When gas-phase elimination of atomic chlorine from ZnHCl⁺ yielding ZnH⁺ is calculated with ωB97M-V//ωB97X-D3(BJ) (remark: not checked against measurements), the reaction energy for dissociation at 0 K is 1.15 eV. We ran ωB97M-V//ωB97X-D3(BJ) on gas-phase fragmentation of the SnI4⁻ anion to SnI3⁻ and atomic iodine (remark: not checked against measurements) and found that its reaction energy for dissociation at 0 K is 1.02 eV. When the gas-phase dissociation GeCp2⁻ (rearranged) → GeCp⁻ (rearranged) + Cp is calculated with ωB97M-V//ωB97X-D3(BJ) (remark: not checked against measurements), the reaction energy for dissociation at 0 K is 2.30 eV. When HfCl4(OH2)⁺ → HfCl4⁺ + H2O (gas phase) is calculated with ωB97M-V//ωB97X-D3(BJ) (remark: not checked against measurements), the reaction energy for dissociation at 0 K is 1.87 eV. We ran ωB97M-V//ωB97X-D3(BJ) on the gas-phase fragmentation of the rearranged CuH2⁺ cation to H⁺ and neutral CuH (remark: not checked against measurements; the double hybrid and the other functionals disagree) and found that its reaction energy for dissociation at 0 K is 8.11 eV. We ran ωB97M-V//ωB97X-D3(BJ) on the gas-phase dissociation RuCpEt⁺ → RuEt + Cp⁺ (remark: not checked against measurements; a species has a lower, rearranged form) and found that its reaction energy for dissociation at 0 K is 6.03 eV. We ran ωB97M-V//ωB97X-D3(BJ) on the gas-phase dissociation BCl2(NMe2)⁻ → BCl2⁻ + NMe2 (remark: not checked against measurements; the ion is at best metastable; a dipole-bound anion wouldn't show in this basis) and found that its reaction energy for dissociation at 0 K is 3.30 eV. We ran ωB97M-V//ωB97X-D3(BJ) on the gas-phase dissociation AlCl2(OtBu)⁺ → AlCl2⁺ + OtBu (remark: not checked against measurements) and found that its reaction energy for dissociation at 0 K is 3.08 eV. We ran ωB97M-V//ωB97X-D3(BJ) on the gas-phase dissociation Pt(C2H4)(CO)2⁻ → Pt(CO)2⁻ + C2H4 (remark: not checked against measurements) and found that its reaction energy for dissociation at 0 K is 0.60 eV. When the gas-phase dissociation BHFCl⁺ → BHCl⁺ + F is calculated with ωB97M-V//ωB97X-D3(BJ) (remark: not checked against measurements), the reaction energy for dissociation at 0 K is 2.79 eV. When the gas-phase dissociation MgHEt⁺ → MgEt + H⁺ is calculated with ωB97M-V//ωB97X-D3(BJ) (remark: not checked against measurements), the reaction energy for dissociation at 0 K is 8.45 eV. We ran ωB97M-V//ωB97X-D3(BJ) on gas-phase elimination of atomic oxygen from RuOI2⁺ yielding RuI2⁺ (remark: not checked against measurements; a ground state's spin is unsure) and found that its reaction energy for dissociation at 0 K is 4.20 eV. When the gas-phase dissociation AlMe2(NMe2)⁻ → AlMe2⁻ + NMe2 is calculated with ωB97M-V//ωB97X-D3(BJ) (remark: not checked against measurements; the ion is at best metastable), the reaction energy for dissociation at 0 K is 2.89 eV. We ran ωB97M-V//ωB97X-D3(BJ) on gas-phase fragmentation of the HfH3⁻ anion to HfH2⁻ and atomic hydrogen (remark: not checked against measurements; a ground state's spin is unsure) and found that its reaction energy for dissociation at 0 K is 3.05 eV. We ran ωB97M-V//ωB97X-D3(BJ) on the gas-phase dissociation HCOOMe⁻ (in loosely held pieces) → OCH3⁻ + HCO (parent molecule: methyl formate) (remark: not checked against measurements; the ion is at best metastable) and found that its reaction energy for dissociation at 0 K is 2.53 eV. When the gas-phase dissociation Y(OMe)⁺ → Y⁺ + OCH3 is calculated with ωB97M-V//ωB97X-D3(BJ) (remark: not checked against measurements; a ground state's spin is unsure; spin-contaminated), the reaction energy for dissociation at 0 K is 5.18 eV.